Computed values

When an O atom (bonded to 2 In and 1 Ga; 2.67 Å from the defect) at an O vacancy (charge +2; the missing O was bonded to 1 In and 3 Zn; nearest metals Zn at 2.2 Å, In at 2.2 Å, Zn at 2.4 Å, Zn at 2.5 Å and Zn at 3.3 Å) in amorphous InGaZnO4 is calculated with HSE06 on r²SCAN geometries (remark: such values missed their lab check; a learned potential made the glass), the oxygen-17 quadrupolar coupling C_Q is 5.94 MHz.